According to HSE06, TlGdSe2 in P63/mmc has a calculated minimum direct band gap of 2.01 eV and a calculated E_gap with SO coupling of 1.68 eV. At the HSE06 level, NaAlP2 in P212121, No. 19 shows a calculated minimum direct band gap of 2.19 eV, a ρ_calc of 2.05 g/cc and a signed distance to the hull of all other phases (positive above) of 61 meV/atom. At the HSE06 level, Ca4LaAsTe4 in I4/m, No. 87 shows a calculated minimum direct band gap of 1.65 eV and a calculated E_gap with SO coupling of 1.28 eV. According to HSE06, Li2Ba4OF8 in P4/mmm, No. 123 has a calculated minimum direct band gap of 4.40 eV and a calculated E_gap with SO coupling of 4.29 eV.